DFT results

GGA-PBE gives lithium nickel hydride (Li₂NiH₄) (I4/mmm, No. 139) a m_e* of 0.42 m_0.
GGA-PBEsol gives bismuth indium gallium oxide (Bi₂InGaO₆) (P-6m2, No. 187) (at 3 GPa) a m_e* of 0.38 m_0.
DFT-LDA predicts that SnSi₂C₃ (P3m1, No. 156) has a m_e* of 0.31 m_0.
DFT-LDA predicts that potassium lanthanum titanium oxide (KLaTi₂O₆) (P4/mmm, No. 123) (+1.2% shear strain between [100] and [001]) has a m_e* of 0.54 m_0.
PBE+D4 predicts that As₂O₃ (Fdd2, No. 43) (remark: doubtful) has a m_e* of 1.26 m_0.
GGA-PBEsol predicts that Mg2Zn3O5 (Imm2) (-4.5% uniaxial strain along [100], other dimensions held) has a m_e* of 0.25 m_0.
r2SCAN meta-GGA gives InAl₆Sb₅As₂ (Imm2, No. 44) a m_e* of 0.17 m_0.
revPBE predicts that ZnSc2O4 (Fd-3m) has a m_e* of 0.45 m_0.
GGA-PBEsol predicts that lead hafnium tin oxide (Pb₂HfSnO₆) (Pmm2, No. 25) has a m_e* of 0.33 m_0.
rev-vdW-DF2 predicts that PbGeO₂ (Cm, No. 8) (on the lattice of SnGeO2) has a m_e* of 0.37 m_0.
GFN1-xTB (tight binding) gives a two-dimensional (2D) nanosheet of ordered W₀.₅Mo₀.₅Se₂ (+2% biaxial strain in its plane) a m_e* of 0.52 m_0.
r2SCAN meta-GGA gives InScAsCl (R3m, No. 160) (on the lattice of InGaAsCl) a m_e* of 0.51 m_0.
GGA-PBEsol gives cesium rubidium bismuth fluoride (CsRbBi₂F₈) (P2/m, No. 10) (+0.5% biaxial strain in the (010) plane) (remark: doubtful) a m_e* of 1.22 m_0.
GGA-PBEsol predicts that Mg₂Cd₂SeTe₃ (Fmm2, No. 42) has a m_e* of 0.12 m_0.
GGA-PBE predicts that yttrium scandium gallium nitride (YScGaN₃) (Imm2, No. 44) has a m_e* of 0.35 m_0.
GGA-PBEsol gives AgP2 (P21/c) (remark: doubtful) a m_e* of 0.39 m_0.